| Compound | Space group | Method | Specific heat cv at 298 K [J/g·K] |
|---|---|---|---|
| Al2SiO4F2 | Pnma, No. 62 | DFT (r2SCAN) | 0.775 |
| GdNbO4 | C2/c | DFT (r2SCAN) | 0.365 |